Simulation summary

Formula & System & Method & Average Born effective charge of Mg perpendicular to the c axis [e] & Mean Z*$_{33}$ of Mg (3 ∥ c) [e] & Average Born effective charge of Hf perpendicular to the c axis [e] & Mean Z*$_{33}$ of Hf (3 ∥ c) [e] & Average Born effective charge of Al perpendicular to the c axis [e] & Mean Z*$_{33}$ of Al (3 ∥ c) [e] \\
\hline
wurtzite-phase AlN in which 25% of the cations are replaced by magnesium and 25% by hafnium, with the substituents filling neighboring basal cation layers one by one & Al$_{24}$Mg$_{12}$Hf$_{12}$N$_{48}$ supercell, zero stress & r²SCAN+rVV10 & 1.91 & 1.83 & 3.60 & 3.46 & 2.58 & 2.90 \\